First-principles data

[DD-RSH-CAM] Ga3AlP4 [P-43m], Au on Al's site, an ordered alloy: distance from the Au atom to its nearest neighbour, P (charge +1) = 2.44 Å, displacement of the Au atom from the lattice site (charge +1) = 0.01 Å, distance from the Au atom to its nearest neighbour, P (charge 0) = 2.39 Å, displacement of the Au atom from the lattice site (charge 0) = 0.15 Å, distance from the Au atom to its nearest neighbour, P (charge -1) = 2.41 Å, displacement of the Au atom from the lattice site (charge -1) = 0.02 Å
[DD-RSH-CAM] zinc-blende GaP, Au_i defect: distance from the Au atom to its nearest neighbour, P (charge +1) = 2.34 Å, distance from the Au atom to its nearest neighbour, P (charge -1) = 2.28 Å